{"compound": "ordered Cd0.5Mg0.5Te(11-20) surface", "space_group": "P3m1", "system": "11.4 Å film", "method": "GGA-PBEsol", "electron affinity χ [eV]": 3.67}